Computed values

compound, system, functional, remark, result
cubic diamond (carbon), "N_C-Mg_C associate, charge +1, spin 1, about C3v symmetry, nucleus: C with 4 C at 1.52 to 1.55 Å, 2.31 Å from the atom with the most spin, mean of 3 alike", r2SCAN on HSE06 geometries, in a test radical the isotropic part was over 25% off the all-electron value, isotropic HFCC for ¹³C 13.7 MHz; b(¹³C) (where A∥ = a + 2b) 2.62 MHz
4H-silicon carbide, "Mo_i, 4H polytype, charge +1, spin 1/2, about C3v symmetry, nucleus: C with 4 Si at 1.88 Å, 5.08 Å from the atom with the most spin, mean of 3 alike", HSE, -, isotropic HFCC for ¹³C 4.64 MHz; b(¹³C) (where A∥ = a + 2b) 0.61 MHz; spin-up minus spin-down electron count in the atom's Voronoi cell 0.005 electrons; s-projected spin magnetization within the atom's PAW sphere 0.001 electrons; integrated p spin density inside the atomic PAW sphere 0.003 electrons